Simulation summary

## Cs2TlVSe4 (Fddd)
r2SCAN+rVV10 results
volume per atom: 37.9 Å^3/atom

## BeZnSi2As4 (P-42c)
r2SCAN results
volume per atom: 20.1 Å^3/atom